Relaxed structures from a DFT study of an O vacancy near the interface of Hf0.5Zr0.5O2/SiO2 on Si(001)

They can include metastable forms and reference structures, such as a clean host or a free molecule. Learned potentials proposed many of the starting structures, and made any amorphous part.

A periodic cell (H8Hf34O259Si244Zr32, charge +1, net moment 1 μB), relaxed in HSE06:
577
Lattice="10.8885 10.8885 0 -10.8885 10.8885 0 1.0861 -0.355 38.0228" pbc="T T T"
O -2.558 8.111 0.2
O -8.035 13.61 0.154
O 2.862 13.618 0.151
O -2.564 18.99 0.227
Si -1.432 9.279 0.282
Si -6.859 14.733 0.307
Si 4.033 14.747 0.3
Si -1.427 20.148 0.298
Si 1.596 1.724 0.431
Si 2.006 7.059 0.396
Si -6.778 9.396 0.442
Si 4.112 9.386 0.441
Si 1.605 12.621 0.434
Si 2.013 17.949 0.384
Si -3.683 6.98 0.502
Si -3.686 17.856 0.529
Si -1.708 3.575 0.636
Si -3.386 12.676 0.589
Si 7.508 12.691 0.606
Si -1.713 14.456 0.63
Si 0.245 8.159 1.558
Si -8.058 10.943 1.637
Si 2.837 10.944 1.631
Si 0.25 19.033 1.565
Si 3.026 5.46 1.73
Si -2.409 10.906 1.737
Si 8.48 10.904 1.736
Si -5.216 13.665 1.674
Si 5.671 13.677 1.677
Si 3.027 16.354 1.728
Si -2.577 5.393 1.808
Si -5.248 8.197 1.758
Si 5.637 8.194 1.767
Si -2.573 16.268 1.82
Si 0.106 2.761 1.868
Si 0.106 13.652 1.864
Si -1.099 6.799 3.004
Si -9.356 9.533 3.013
Si 1.534 9.539 3.007
Si -6.616 12.266 2.994
Si 4.275 12.27 2.99
Si -1.095 17.678 3.011
Si 1.563 4.157 3.081
Si -6.542 6.802 3.134
Si 4.344 6.798 3.139
Si -3.853 9.57 3.064
Si 7.035 9.57 3.066
Si 1.562 15.049 3.077
Si -1.1 1.292 3.204
Si -3.96 4.115 3.169
Si -1.098 12.183 3.202
Si -3.961 14.991 3.171
Si -2.536 2.711 4.443
Si 0.216 5.492 4.447
Si -7.97 8.191 4.395
Si -2.478 8.167 4.383
Si 2.915 8.192 4.391
Si -5.255 10.917 4.397
Si 5.633 10.918 4.395
Si -7.955 13.63 4.39
Si -2.534 13.595 4.446
Si 2.931 13.63 4.385
Si -2.478 19.051 4.381
Si -5.242 5.471 4.545
Si -10.627 10.836 4.506
Si 0.264 10.839 4.503
Si -5.241 16.354 4.545
Si 0.219 16.376 4.453
Si -1.151 4.093 5.777
Si 4.259 4.081 5.812
Si -3.826 6.837 5.812
Si 1.574 6.848 5.784
Si -6.598 9.543 5.77
Si -1.143 9.501 5.801
Si 4.289 9.543 5.766
Si -9.277 12.259 5.795
Si -3.899 12.252 5.788
Si 1.611 12.262 5.794
Si 6.987 12.254 5.785
Si -1.151 14.978 5.781
Si 4.256 14.971 5.808
Si -3.826 17.722 5.811
Si 1.575 17.733 5.787
Si -1.146 20.384 5.803
Si 0.219 2.73 7.135
Si 2.919 5.478 7.138
Si -5.22 8.193 7.145
Si 5.666 8.191 7.14
Si -2.514 10.889 7.119
Si 8.368 10.886 7.116
Si -5.241 13.619 7.147
Si 0.219 13.617 7.139
Si 5.641 13.618 7.142
Si 2.917 16.361 7.142
Si -2.49 5.45 7.169
Si 0.216 8.163 7.169
Si -7.93 10.906 7.167
Si 2.956 10.906 7.164
Si -2.489 16.336 7.17
Si 0.214 19.045 7.171
Si -1.166 1.361 8.474
Si -3.885 4.081 8.497
Si 1.57 4.119 8.486
Si -6.586 6.809 8.495
Si -1.135 6.81 8.535
Si 4.304 6.812 8.496
Si -9.309 9.526 8.501
Si -3.847 9.547 8.502
Si 1.579 9.532 8.505
Si 7.032 9.546 8.502
Si -6.562 12.266 8.527
Si -1.165 12.254 8.484
Si 4.319 12.266 8.525
Si -3.88 14.972 8.505
Si 1.568 15.002 8.494
Si -1.137 17.694 8.541
Si 2.967 2.792 9.829
Si 0.177 10.872 9.835
Si 11.063 10.866 9.825
Si 2.959 13.67 9.839
Si -5.233 5.444 9.863
Si 0.222 5.448 9.88
Si 5.659 5.45 9.868
Si -7.928 8.18 9.862
Si -2.509 8.179 9.879
Si 2.963 8.184 9.864
Si 8.371 8.176 9.878
Si -5.176 10.911 9.869
Si 5.699 10.911 9.869
Si -2.531 13.602 9.866
Si 8.352 13.594 9.85
Si 0.219 16.329 9.889
Si 1.576 1.382 11.051
Si 1.567 12.271 11.081
Si -1.195 4.089 11.177
Si -3.884 6.812 11.214
Si 1.595 6.822 11.218
Si 6.999 6.819 11.229
Si -6.509 9.526 11.191
Si 4.366 9.537 11.205
Si -1.194 14.982 11.209
Si 1.594 17.705 11.22
Si 4.327 4.106 11.272
Si -1.173 9.541 11.268
Si 9.71 9.536 11.26
Si -3.852 12.248 11.293
Si 7.032 12.244 11.284
Si 4.325 14.988 11.27
Si 0.183 2.658 12.399
Si -7.891 10.985 12.369
Si 2.976 10.978 12.405
Si 0.181 13.547 12.444
Si -2.532 5.461 12.566
Si 2.976 5.517 12.604
Si -5.185 8.169 12.632
Si 0.231 8.176 12.578
Si 5.695 8.186 12.643
Si -2.536 16.365 12.593
Si 2.975 16.396 12.604
Si 0.223 19.06 12.572
Si 8.334 10.845 12.692
Si -2.547 10.851 12.703
Si -5.203 13.62 12.664
Si 5.687 13.616 12.657
Si 1.534 4.035 13.682
Si -9.19 9.609 13.684
Si 1.677 9.607 13.745
Si 1.537 14.937 13.719
Si -1.144 6.815 13.926
Si -6.604 12.2 13.926
Si -1.096 12.215 13.937
Si 4.286 12.208 13.932
Si 9.802 12.216 13.888
Si -6.605 6.892 14.041
Si 4.261 6.924 14.05
Si -3.864 15.012 14.031
Si 7.04 15.001 14.014
Si -1.147 17.723 13.96
Si -3.872 9.475 14.151
Si 7.018 9.483 14.169
Si 0.576 0.179 15.091
Si 2.612 2.513 15.051
Si 0.063 5.175 15.051
Si 2.63 13.412 15.075
Si 0.051 16.073 15.082
Si -2.132 2.961 15.173
Si -7.595 8.751 15.153
Si 3.29 8.781 15.218
Si -5.79 10.389 15.218
Si 5.105 10.408 15.232
Si 0.573 11.078 15.163
Si -2.156 13.858 15.204
Si -4.998 5.741 15.32
Si 5.867 5.772 15.31
Si -2.632 7.842 15.464
Si 8.251 7.857 15.515
O 1.564 1.379 15.601
O 1.574 12.286 15.609
O -1.026 4.08 15.662
O -1.045 14.979 15.682
O -3.811 6.762 15.769
O 7.071 6.768 15.772
H 0.856 5.791 16.138
H 0.821 16.689 16.184
O 3.025 3.38 16.364
O 3.053 14.221 16.42
O 0.273 21.061 16.436
O -2.7 13.094 16.544
O 8.222 13.073 16.51
O 0.331 10.256 16.565
H -5.527 10.804 16.625
H 5.377 10.835 16.635
O 2.468 19.468 16.59
O 5.141 5.407 16.722
O 2.512 8.666 16.691
O 5.213 16.212 16.741
O -1.958 8.092 16.953
O -2.021 18.979 17.038
Si 1.268 20.206 17.406
Si 1.305 9.375 17.533
Si 2.609 3.407 17.923
O -4.376 14.47 17.937
O -0.807 5.931 18
Si -3.003 13.621 18.041
Si 7.921 13.564 18.016
Si 2.6 14.288 17.967
O 6.474 14.293 17.965
O 1.093 3.999 18.113
Si 5.335 4.666 18.129
O 1.09 14.914 18.103
Si 5.367 15.455 18.146
O -0.875 16.825 18.077
Si -1.074 7.517 18.193
O 0.356 8.266 18.228
O 0.357 19.125 18.18
Si -1.09 18.419 18.256
O -1.649 3.51 18.497
O -8.94 10.276 18.499
O -8.177 12.79 18.466
O -1.633 14.369 18.528
O 3.847 4.215 18.616
O 2.651 12.809 18.59
O 3.859 15.083 18.645
Si -0.365 4.513 18.65
O 1.978 10.274 18.699
Si -0.369 15.4 18.676
O 7.667 12.321 18.99
O -3.414 12.427 19.022
O -4.852 5.469 19.317
O 5.935 5.606 19.311
Si -8.797 11.621 19.358
Si 2.054 11.659 19.531
O -1.844 7.729 19.634
O -1.733 18.733 19.749
O 0.619 1.289 19.816
O 0.548 12.149 19.911
O -4.24 10.104 19.992
O 6.804 10.063 20.028
O -0.18 4.745 20.24
Si 7.668 11.422 20.313
Si -3.377 11.451 20.296
O -0.136 15.622 20.255
O -1.784 11.146 20.501
O 9.254 11.15 20.633
O -7.909 11.308 20.659
Si -4.5 16.113 20.818
Si -4.502 5.152 20.862
O 2.921 11.488 20.88
Si -0.323 1.065 21.083
Si -0.511 11.919 21.081
O -3.043 15.494 21.101
Si -1.673 7.987 21.227
O -3.052 4.549 21.258
Hf -4.904 8.777 21.281
Hf 6.028 8.795 21.304
Si -1.642 18.942 21.36
O -4.55 6.632 21.53
O 6.378 6.691 21.527
O 5.25 15.043 21.477
O -5.564 15.083 21.478
O -0.503 8.954 21.594
O 2.973 3.026 21.715
O 3.234 5.719 21.716
O -6.762 8.204 21.693
O -3.844 12.102 21.693
O 7.121 12.119 21.654
Zr -1.162 15.367 21.844
O 3.194 16.646 21.752
O -0.711 2.431 21.948
Zr -1.11 4.517 21.886
O -0.868 13.299 21.932
O -0.583 19.958 21.916
O 4.183 8.203 21.996
O -3.026 8.516 22.018
Si 3.855 4.275 22.11
O -1.518 6.596 22.114
O 7.841 8.567 22.11
O 1.587 7.707 22.168
O 2.827 14.035 22.202
Si 3.856 15.258 22.234
O -1.515 17.507 22.159
O 1.592 18.686 22.216
O 0.574 0.401 22.294
Si 3.028 7.147 22.419
O 0.161 11.177 22.363
Si 3.056 18.125 22.382
Hf -7.936 12.008 22.489
O 5.449 10.25 22.585
O -5.341 10.103 22.673
Hf 3.125 11.949 22.786
Zr 0.717 9.242 23.116
O 0.376 15.676 23.209
O 0.399 4.939 23.303
Zr -3.333 6.6 23.315
O 2.611 9.972 23.301
Zr 0.829 20.193 23.255
Zr -3.319 17.512 23.38
O -8.126 10.108 23.472
Hf 6.601 11.741 23.524
O -6.212 12.543 23.532
Hf -4.317 11.678 23.576
O 4.9 12.802 23.577
O 1.691 2.089 23.753
O 3.772 4.375 23.812
O 1.585 12.708 23.778
O -4.431 4.985 23.864
O 3.829 15.456 23.898
O -4.46 15.876 23.856
Hf -0.346 1.651 23.984
Hf -0.468 12.44 23.971
O 8.482 12.879 24.029
O -2.058 15.781 23.992
O -2.005 4.906 24.066
O 3.313 7.089 24.095
O -4.992 7.575 24.113
O 5.848 7.573 24.115
Zr 4.465 9.178 24.132
O -2.489 12.86 24.076
O 3.393 18.157 24.056
Hf 1.829 14.718 24.247
Zr -6.356 9.258 24.32
Hf 1.775 4.002 24.446
O 0.605 7.849 24.695
O -2.223 7.396 24.842
O -0.28 10.63 24.78
O 10.768 10.738 24.767
Zr -0.46 16.956 24.753
O -2.166 18.354 24.819
O 0.609 18.784 24.776
Zr -0.518 6.167 24.883
O 6.258 10.145 24.901
Hf 4.991 5.87 25.005
O -4.396 10.103 24.954
Zr 7.523 14.496 25.042
Hf 5 16.804 25.011
O 3.725 11.221 25.107
Zr -3.415 14.494 25.059
O 0.102 13.925 25.326
O 0.104 3.058 25.392
O 6.604 12.562 25.525
O -4.465 12.656 25.453
O 1.366 16.385 25.488
O -6.678 11.008 25.553
Zr -6.482 13.143 25.596
O 1.231 5.532 25.734
Zr 4.537 13.093 25.741
O 3.681 8.779 26.039
O 2.707 13.891 25.96
O -5.377 14.919 25.983
O 5.6 14.874 25.984
O 2.649 3.123 26.077
Hf 2.164 7.338 26.116
Hf 2.149 18.22 26.128
O -7.159 8.674 26.221
O 6.681 6.315 26.334
O -4.295 6.229 26.355
O 3.721 6.001 26.548
O 8.743 9.763 26.512
O -1.11 16.888 26.639
O 3.722 16.864 26.558
Zr 6.97 10.652 26.718
Hf -2.806 7.611 26.789
Hf 8.334 7.608 26.815
Hf -0.372 10.43 26.808
Hf 10.692 10.466 26.837
O -2.853 3.811 26.94
O -2.003 9.416 26.878
Zr 3.079 10.513 26.936
Zr -4.735 10.784 26.861
O 1.634 0.751 27.002
O -0.943 6.57 26.984
O 1.239 9.082 26.994
O 1.497 11.655 26.959
O -2.97 14.637 26.967
O 1.329 19.985 27.054
O -0.869 1.459 27.164
O -0.965 12.32 27.161
Hf 0.888 13.571 27.226
Hf 1 2.652 27.334
Zr -7.651 10.367 27.354
O 4.701 11.805 27.388
O -4.408 8.751 27.53
O -6.291 12.285 27.499
O 6.597 8.888 27.629
Zr 6.439 15.759 27.912
Zr -4.374 15.945 27.918
O -0.962 18.771 28.117
O 2.054 6.99 28.18
O 7.268 12.043 28.186
O 1.862 17.728 28.155
O -0.521 3.928 28.264
O -3.786 12.06 28.278
O -0.563 14.757 28.269
Hf -2.111 13.341 28.429
Hf 8.86 13.364 28.427
O 2.186 14.613 28.41
O 2.252 3.774 28.509
O 4.882 14.523 28.488
Zr 3.294 16.304 28.539
O 4.906 3.959 28.627
Zr 3.404 5.512 28.634
O -2.942 6.271 28.568
O -2.87 17.1 28.599
Hf -0.947 16.704 28.813
Hf -1.062 5.753 28.894
O -5.732 6.334 28.907
O 5.199 6.565 28.885
O 2.91 9.729 28.944
O 10.525 10.33 28.915
O -6.012 10.149 28.97
O -0.248 10.167 28.957
Zr 1.083 8.605 29.088
Zr 0.69 19.372 29.127
Zr -5.328 13.069 29.208
Hf -5.152 8.235 29.325
O -8.507 9.793 29.267
Zr 5.588 12.743 29.255
O 7.299 14.38 29.439
O 0.917 1.86 29.474
Hf 5.792 8.447 29.467
O 0.894 12.704 29.454
O -3.596 14.423 29.483
O 5.439 10.562 29.782
O -0.04 7.132 29.913
O 3.718 12.402 29.961
O -7.057 12.397 30.071
O 0.116 17.741 30.224
O -1.673 12.7 30.297
O 9.218 12.77 30.319
Hf 2.324 13.827 30.311
Hf 2.346 2.942 30.362
O -3.539 8.365 30.355
O 2.884 15.942 30.444
O 2.885 5.132 30.501
O 7.365 8.227 30.499
Hf -7.289 10.378 30.615
Zr -0.05 11.36 30.627
Hf 3.621 10.414 30.662
Zr 10.834 11.339 30.665
O -1.338 4.668 30.827
O -1.355 15.508 30.852
O 4.447 8.547 31.009
O -6.325 8.615 31.005
O 1.082 9.371 30.992
O 0.565 20.209 31.049
O 5.824 13.432 31.308
O -5.044 13.454 31.353
Zr 7.889 14.129 31.471
Zr -2.988 14.169 31.501
O 1.95 0.838 31.672
O 1.963 11.766 31.699
O 1.047 3.706 31.776
O 1.04 14.552 31.752
Si -3.187 8.485 31.921
Si -0.316 4.522 32.064
O -3.79 4.954 32.148
Si 7.675 8.411 32.07
Si -0.319 15.361 32.072
O 3.489 3.385 32.193
O -1.699 7.965 32.156
O 3.487 14.268 32.163
O -3.825 15.858 32.201
O 2.401 7.25 32.342
Hf 0.274 7.95 32.254
O 2.404 18.111 32.291
Hf 0.179 18.704 32.298
O -3.451 10.014 32.363
O 7.487 9.966 32.432
O -1.009 10.971 32.357
O 9.864 11.108 32.409
O -1.797 18.66 32.373
Zr 2.503 16.076 32.545
Zr 2.532 5.219 32.581
O 0.321 5.897 32.597
Si -6.064 13.491 32.623
Si 4.827 13.506 32.601
O -3.054 12.622 32.709
O 7.758 12.622 32.717
O 0.344 16.665 32.738
O -4.317 7.616 32.773
O -7.718 9.84 32.758
O 3.212 9.867 32.826
O 6.447 7.625 32.886
O 4.268 12.012 32.949
Hf -6.836 7.963 33.021
Si -2.481 11.154 33.008
Si 8.39 11.177 33.044
O -6.635 11.998 32.967
O 4.775 16.888 33.021
O 4.709 5.962 33.073
Hf 4.066 7.99 33.063
Si -8.155 11.367 33.078
Si 2.744 11.396 33.098
O -1.116 3.644 33.187
Si -4.467 5.99 33.155
Si 6.358 5.965 33.226
O -1.122 14.473 33.192
O 5.425 14.215 33.937
O 0.277 8.754 34.026
O -5.458 14.195 33.958
O 0.255 19.614 34.045
O 1.918 0.8 34.393
O 1.921 11.705 34.41
O 2.371 5.267 34.524
O 2.472 16.148 34.494
O -3.675 5.878 34.573
O 7.169 5.872 34.631
O -2.639 10.967 34.626
O 8.236 10.999 34.658
Si -0.898 3.465 34.848
O 3.41 7.655 34.911
Si -0.909 14.331 34.852
O 3.418 18.558 34.882
O 0.621 2.893 35.182
O 0.622 13.796 35.193
O -1.631 7.493 35.32
O 3.482 2.541 35.423
O -1.244 4.942 35.394
O -2.093 13.386 35.364
O 8.787 13.429 35.351
O 3.481 13.452 35.421
O -1.282 15.8 35.395
O -1.633 18.351 35.378
Si 1.954 1.956 35.544
Si -0.154 8.185 35.476
Si -5.779 13.677 35.487
Si 5.105 13.714 35.475
Si 2.464 17.395 35.529
Si -0.145 19.035 35.489
Si -2.4 6.088 35.569
Si 2.43 6.514 35.554
O -4.689 12.455 35.618
O 6.194 12.496 35.624
Si 1.957 12.865 35.554
Si -2.419 16.956 35.602
Si -3.078 12.128 35.665
Si 7.803 12.173 35.678
O 0.932 7.053 35.838
O 0.948 17.89 35.809
O -0.108 9.269 36.704
O -5.45 14.685 36.722
O 5.43 14.717 36.716
O -0.079 20.112 36.724
O 1.876 1.257 36.999
O 2.859 5.931 37.002
O 1.882 12.159 37.005
O 2.892 16.827 36.984
O -3.029 6.031 37.059
O -3.037 16.89 37.096
O -2.735 11.67 37.162
O 8.152 11.715 37.171
H -0.154 3.63 37.32
H -5.046 9.615 37.253
H 5.845 9.599 37.25
H -0.157 14.529 37.32
O -6.777 7.913 37.986
O 4.112 7.902 37.987
